Simulation summary

orthorhombic PtHfO4 in Cmmm, #65, started as P2/m
functional: rev-vdW-DF2
energy per atom referenced to the I41md structure: -17.98 meV atom⁻¹